DD-PBE0 on HSE06 geometries gives Al on Si's site next to Al on Si's site in ZrSiO4 in I41/amd (charge -1, spin 1/2, about Cs symmetry, nucleus: Zr with 8 O at 2.11 to 2.34 Å, 2.34 Å from the atom with the most spin) (remark: this charge is never the stable one) a ⁹¹Zr nuclear quadrupole coupling constant (NQCC) of -21.6 MHz and a site spin magnetisation (Voronoi-cell integration) of -0.010 electrons.
r²SCAN gives an O atom (of a hydroxyl; neighbours Zn at 2.00 Å (which has 4 O), Zn at 2.05 Å (3 O), Zn at 2.05 Å (6 O); H at 0.980 Å; 0.98 Å from the defect) at interstitial H (charge -1; as a hydroxyl; nearest metals Zn at 2.5 Å, Zn at 2.5 Å, Zn at 2.7 Å, Ga at 2.8 Å and In at 3.1 Å) in a-InGaZnO (In:Ga:Zn = 1:1:2) (remark: not checked against measurements; a learned potential made the glass; it may ionize in a larger cell; metals trap two of the electrons, and in HSE06 such forms are almost never as stable as charge +1; includes a lasting rearrangement of the glass; without the cell's charged background, about 0.2 eV higher per unit of positive charge; with the core hole its sign may differ) an O 1s binding energy shift without final-state effects, relative to the O average in the defect-free film of 0.20 eV and an initial-state O 1s core-level binding energy shift relative to the same atom in the defect-free structure of 1.10 eV.
RPBE//rev-vdW-DF2 gives adsorbed CH3CH(CH3)NCCH2 → adsorbed CH3C(CH3)NCCH2 + adsorbed H on η2-CuAl(001) with Al/Cu termination, lattice axes labelled so that b < c < a an activation energy from the adsorbed reactant of 1.01 eV and a transition-state energy relative to the gas-phase reactant of -0.50 eV.
HSE06 predicts that Mg on Al's site next to N on O's site in α-Al2O3 in R-3c (charge -1, spin 1/2, about C1 symmetry, nucleus: O with 4 Al at 1.85 to 1.97 Å, 2.66 Å from the atom with the most spin) has an oxygen-17 hyperfine interaction tensor eigenvalue closest to zero of -7.27 MHz, a principal component of A(¹⁷O) with the second-largest magnitude of -7.28 MHz, a ¹⁷O A-tensor eigenvalue of largest magnitude of -21.2 MHz and a core spin-polarisation contribution to A_iso(¹⁷O) of 3.42 MHz.